Computed values

1. rhombohedral Sc₈CN₃ (space group R3̄m), (0001) slab, terminated by 4 Sc over CN₃: DFT (r2SCAN) perpendicular relaxation of the outermost scandium atoms away from the slab's central plane 0.01 angstrom
2. Ba2ZnSbP (space group P21/m), (001) surface, ending in Ba over Sb: r2SCAN+rVV10 perpendicular relaxation of the outermost barium atoms away from the slab's central plane -0.16 angstrom
3. monoclinic Sn₂Mg₂AsP₃ (space group C2), (001) slab, terminated by a half layer of As over Mg: r2SCAN+rVV10 perpendicular relaxation of the outermost arsenic atoms away from the slab's central plane -0.32 angstrom
4. orthorhombic CoFeB (space group Fmmm), (111) slab, terminated by Fe over B: DFT (r2SCAN) perpendicular relaxation of the outermost iron atoms away from the slab's central plane -0.03 angstrom
5. monoclinic Al₂Ba₂S₅ (space group C2/c), (110) slab, terminated by S over Ba: r2SCAN+rVV10 perpendicular relaxation of the outermost sulfur atoms away from the slab's central plane -0.20 angstrom
6. trigonal CsFe₃Se₂O₆F₆ (space group P3̄m1), (112̄2) slab, terminated by O over a half layer of F, O, a half layer of Se, Fe, a half layer of F, F, O, O, CsFe and O: r2SCAN+U perpendicular relaxation of the outermost oxygen atoms away from the slab's central plane -0.24 angstrom
7. 6H-perovskite CaBa₃Sb₂O₉, (001) slab, terminated by a half layer of BaO over O and Sb: DFT (r2SCAN) perpendicular relaxation of the outermost barium atoms away from the slab's central plane 0.03 angstrom, perpendicular relaxation of the outermost oxygen atoms away from the slab's central plane -0.45 angstrom
8. stannite-type SnCdCu₂Te₄, (001) slab, terminated by a half layer of Cu over 2 Te: r2SCAN+rVV10 perpendicular relaxation of the outermost copper atoms away from the slab's central plane -1.30 angstrom
9. BiScO4 (space group P2/c), (010) surface, ending in 2 O over Bi: DFT (r2SCAN) perpendicular relaxation of the outermost oxygen atoms away from the slab's central plane 0.03 angstrom
10. tetragonal Ir₂MgO₆ (space group P4₂/mnm), (001) slab, terminated by a half layer of MgO₂ over IrO₂: DFT (r2SCAN) perpendicular relaxation of the outermost magnesium atoms away from the slab's central plane -0.16 angstrom, perpendicular relaxation of the outermost oxygen atoms away from the slab's central plane -0.04 angstrom
11. C12H12Br3N2Sb (space group P-1), (001) surface, ending in Br over HBr: r2SCAN+rVV10 perpendicular relaxation of the outermost bromine atoms away from the slab's central plane -0.03 angstrom
12. monoclinic ZrCu₂Sr₂S₅ (space group C2/m), (311̄) slab, terminated by Cu over SrS: DFT (r2SCAN) perpendicular relaxation of the outermost copper atoms away from the slab's central plane -0.58 angstrom
13. tetragonal Cd₂Hg₂MgTe₅ (space group I4̄m2), (100) slab, terminated by Cd2Hg2MgTe5 over Cd2Hg2MgTe5: r2SCAN+rVV10 perpendicular relaxation of the outermost magnesium atoms away from the slab's central plane -0.53 angstrom, perpendicular relaxation of the outermost mercury atoms away from the slab's central plane -0.62 angstrom, perpendicular relaxation of the outermost cadmium atoms away from the slab's central plane -0.61 angstrom
14. monoclinic SnSe₂O₆ (space group P2₁/c), (001) slab, terminated by SeO over O and O: DFT (r2SCAN) perpendicular relaxation of the outermost oxygen atoms away from the slab's central plane -0.26 angstrom, perpendicular relaxation of the outermost selenium atoms away from the slab's central plane 0.04 angstrom
15. double perovskite WCuSr₂O₆, (112) slab, terminated by a half layer of O over O: DFT (r2SCAN) perpendicular relaxation of the outermost oxygen atoms away from the slab's central plane -0.12 angstrom
16. monoclinic Bi₃AsS₆ (space group P2₁/m), (101̄) slab, terminated by S over Bi: r2SCAN+rVV10 perpendicular relaxation of the outermost sulfur atoms away from the slab's central plane -0.04 angstrom